Calculated properties

At the PBEsol on r2SCAN+rVV10 geometries level, a polar orthorhombic Hf0.5Zr0.5O2(111) thin film (space group Pca2_1) with palladium (111) top and bottom electrodes shorted together (6-cation-layer film, cation-ordered, fcc Pd electrodes strained to the film's lattice, monodomain, sharp interfaces, polarization referenced to the cubic fluorite phase) (remark: the same calculation in r2SCAN+rVV10 missed its lab check; includes any change in the interface's bonding) shows a Δφ_Bn on switching P from pointing toward the electrode to pointing away from it of 0.16 eV.
At the r2SCAN+rVV10 level, a short-circuited Pt(111)/wurtzite Al0.67Sc0.33N(0001)/Pt(111) capacitor (8 cation planes thick, ordered alloy with zigzag chains of the rarer cation, fcc Pt strained to fit the film, abrupt single-domain model, with 1/3 N removed and 1/3 O added for each outermost cation at its top interface, at the bottom electrode) (remark: this method missed its lab check; includes any change in the interface's bonding) shows a Δφ_Bn on switching P from pointing toward the electrode to pointing away from it of -0.41 eV, an electron barrier change ΔΦ_n upon switching, scaled to the thick-film limit (polarization away from the electrode minus toward it) of -0.41 eV and an effective screening length λ_eff of -0.017 Å.
At the PBEsol on r2SCAN+rVV10 geometries level, a NiAl(001)/KNbO3(001)/NiAl(001) capacitor (P4mm film, Ni-terminated electrodes) under short-circuit boundary conditions (abrupt interfaces, CsCl-type NiAl strained to match a single-domain, NbO2-terminated film of 17 cation planes) (remark: the same calculation in r2SCAN+rVV10 missed its lab check; sensitive to the k-mesh; carriers spilled into the film in r2SCAN+rVV10, so barriers and fields reflect a pinned band edge, not the interface; includes any change in the interface's bonding) shows a Δφ_Bn on switching P from pointing toward the electrode to pointing away from it of 0.35 eV.
At the TASK on r2SCAN+rVV10 geometries level, a shorted capacitor of wurtzite Al0.67Sc0.33N (0001) between Al(111) electrodes (8 cation planes thick, ordered alloy with zigzag chains of the rarer cation, fcc Al strained to fit the film, abrupt single-domain model, with 2/3 N added for each outermost cation at its top interface, at the top electrode) (remark: the same calculation in r2SCAN+rVV10 missed its lab check; an electrode reconstructed; includes any change in the interface's bonding) shows a Δφ_Bn on switching P from pointing toward the electrode to pointing away from it of 0.03 eV.
According to PBEsol with a finer k-mesh on r2SCAN+rVV10 geometries, tetragonal (P4mm) PbTiO3(001) sandwiched between short-circuited Pt(001) electrodes (17 cation planes thick, ending in TiO2, fcc Pt strained to fit the film, abrupt single-domain model, with Sn in place of all the outermost cations at its top interface, at the top electrode) (remark: the same calculation in r2SCAN+rVV10 missed its lab check; carriers spilled into the film in r2SCAN+rVV10, so barriers and fields reflect a pinned band edge, not the interface; includes any change in the interface's bonding) has a Δφ_Bn on switching P from pointing toward the electrode to pointing away from it of -1.39 eV.
According to TASK on r2SCAN+rVV10 geometries, an orthorhombic (Pca2_1) ZrO2(001) ferroelectric capacitor with Ru(0001) electrodes at zero bias (abrupt-interface single-domain slab with 8 cation planes, film lattice imposed in plane on hcp Ru, zero of polarization at cubic fluorite) (remark: the same calculation in r2SCAN+rVV10 missed its lab check; the electrode is strained by up to 5.5%; includes any change in the interface's bonding) has a Δφ_Bn on switching P from pointing toward the electrode to pointing away from it of -0.25 eV.
At the RPBE on r2SCAN+rVV10 geometries level, a polar orthorhombic ZrO2(001) thin film (space group Pca2_1) with nickel-terminated NiSi2(001) top and bottom electrodes shorted together (8 cation layers thick, fluorite-type NiSi2 strained to match the film, abrupt interfaces, single domain, polarization relative to cubic fluorite) (remark: the same calculation in r2SCAN+rVV10 missed its lab check; the electrode is strained by up to 5.8%; includes any change in the interface's bonding) shows a Δφ_Bn on switching P from pointing toward the electrode to pointing away from it of -0.14 eV.
According to PBEsol with a finer k-mesh on r2SCAN+rVV10 geometries, a shorted parallel-plate capacitor made of (0001)-oriented WZ Al0.67Sc0.33N and (111)-oriented, titanium-terminated TiN electrodes (8 cation planes thick, ordered alloy with zigzag chains of the rarer cation, rock-salt TiN strained to fit the film, abrupt single-domain model, with 1/3 N removed for each outermost cation at its top interface, at the bottom electrode) (remark: the same calculation in r2SCAN+rVV10 missed its lab check; the electrode is strained by up to 5.6%; a band edge may be pinned at the Fermi level; includes any change in the interface's bonding) has a Δφ_Bn on switching P from pointing toward the electrode to pointing away from it of -1.09 eV.
At the PBEsol on r2SCAN+rVV10 geometries level, a shorted capacitor of tetragonal (P4mm) BaTiO3 (001) between SrO-ended SrRuO3(001) electrodes (17 cation planes thick, ending in TiO2, at -1% biaxial strain, cubic perovskite SrRuO3 strained to fit the film, abrupt single-domain model) (remark: the same calculation in r2SCAN+rVV10 missed its lab check; sensitive to spin; a band edge is near the Fermi level in r2SCAN+rVV10, so carriers may spill into the film; includes any change in the interface's bonding) shows a Δφ_Bn on switching P from pointing toward the electrode to pointing away from it of 0.89 eV.
According to LDA on r2SCAN+rVV10 geometries, an orthorhombic (Pca2_1) HfO2(001) ferroelectric capacitor with Au(111) electrodes at zero bias (sharp-interface monodomain model, 8 cation planes, fcc Au strained to the film's in-plane cell, cubic fluorite reference for P) (remark: the same calculation in r2SCAN+rVV10 missed its lab check; an electrode reconstructed; includes any change in the interface's bonding) has a Δφ_Bn on switching P from pointing toward the electrode to pointing away from it of 0.03 eV.
At the PBEsol with a finer k-mesh on r2SCAN+rVV10 geometries level, a shorted parallel-plate capacitor made of (0001)-oriented WZ AlN and (001)-oriented, cobalt-terminated CoSi2 electrodes (8 cation layers in the film, CoSi2 (CaF2 prototype) strained to the film's in-plane lattice, sharp-interface monodomain model) (remark: the same calculation in r2SCAN+rVV10 missed its lab check; an electrode reconstructed; includes any change in the interface's bonding) shows a Δφ_Bn on switching P from pointing toward the electrode to pointing away from it of 1.27 eV.
At the r2SCAN+rVV10 level, tetragonal (P4mm) PbZr0.5Ti0.5O3(001) sandwiched between short-circuited Al(001) electrodes (17 cation planes thick, ending in PbO, ordered alloy, fcc Al strained to fit the film, abrupt single-domain model) (remark: this method missed its lab check; an electrode reconstructed; includes any change in the interface's bonding) shows a Δφ_Bn on switching P from pointing toward the electrode to pointing away from it of 0.71 eV, an electron barrier change ΔΦ_n upon switching, scaled to the thick-film limit (polarization away from the electrode minus toward it) of 0.76 eV and an effective screening length λ_eff of 0.040 Å.
According to LDA on r2SCAN+rVV10 geometries, an orthorhombic (Pca2_1) ZrO2(001) ferroelectric capacitor with Mo(110) electrodes at zero bias (6-cation-layer film, bcc-Mo strained to the film lattice, abrupt monodomain model, polarization referenced to the cubic fluorite phase) (remark: the same calculation in r2SCAN+rVV10 missed its lab check; the film is so thin that its interfaces distort its middle; includes any change in the interface's bonding) has a Δφ_Bn on switching P from pointing toward the electrode to pointing away from it of 0.11 eV.
According to PBEsol with a finer k-mesh on r2SCAN+rVV10 geometries, an orthorhombic (Pca2_1) Hf0.5Zr0.5O2(001) ferroelectric capacitor with W(110) electrodes at zero bias (8 cation layers thick, ordered alloy under -1% biaxial strain, bcc W strained to match the film, abrupt interfaces, single domain, polarization relative to cubic fluorite) (remark: the same calculation in r2SCAN+rVV10 missed its lab check; includes any change in the interface's bonding) has a Δφ_Bn on switching P from pointing toward the electrode to pointing away from it of -0.19 eV.
At the LDA on r2SCAN+rVV10 geometries level, a NiAl(001)/PbTiO3(001)/NiAl(001) capacitor (P4mm film, Ni-terminated electrodes) under short-circuit boundary conditions (abrupt interfaces, CsCl-type NiAl strained to match a single-domain, TiO2-terminated film of 17 cation planes) (remark: the same calculation in r2SCAN+rVV10 missed its lab check; carriers spilled into the film in r2SCAN+rVV10, so barriers and fields reflect a pinned band edge, not the interface; includes any change in the interface's bonding) shows a Δφ_Bn on switching P from pointing toward the electrode to pointing away from it of 0.94 eV.
According to RPBE on r2SCAN+rVV10 geometries, tetragonal (P4mm) PbTiO3(001) sandwiched between short-circuited V(001) electrodes (16 cation planes thick, ending in TiO2 below and PbO above, bcc V strained to fit the film, abrupt single-domain model, at the top electrode) (remark: the same calculation in r2SCAN+rVV10 missed its lab check; the electrode is strained by up to 7.9%; carriers spilled into the film in r2SCAN+rVV10, so barriers and fields reflect a pinned band edge, not the interface; sensitive to the k-mesh; includes any change in the interface's bonding) has a Δφ_Bn on switching P from pointing toward the electrode to pointing away from it of -0.03 eV.